An ordered monolayer of the thiol C12H10S (R-SH → RS* + ½ H2, R = biphenyl-4-yl) on clean Cu(111) (molecular coverage 5.21 nm⁻², 2 per periodic cell) was studied in optB88-vdW on rev-vdW-DF2 geometries (remark: not checked against measurements; noisy by about 0.05 eV), where its bare-substrate work function equals 5.09 eV.
An ordered monolayer of the thiol C11H22S (R-SH → RS* + ½ H2, R = undec-10-enyl) on bare Mo(110) (4.09 molecules per nm², 2 per cell) was studied in optB88-vdW on rev-vdW-DF2 geometries (remark: not checked against measurements; noisy by about 0.05 eV), where its bare-substrate work function equals 4.86 eV.